Simulation summary

With LDA, we obtain for orthorhombic CoMgO2 [No. 47] (-1% biaxial strain in the (100) plane) a magnetic moment of 0.00 μB/atom. Calculations on tetragonal PdFe2Ru [No. 123] (-2.4% biaxial strain in the (001) plane) with GGA-PBEsol (remark: doubtful) yield a magnetic moment of 0.00 μB/atom. Calculations on Sr6MnNb2O12 [C2/m] with r²SCAN yield a magnetic moment of 0.24 μB/atom. Calculations on tetragonal Cu3Sr2O4Br2 [No. 139] (+1% uniaxial strain along [001], other dimensions held) with vdW-DF yield a magnetic moment of 0.00 μB/atom.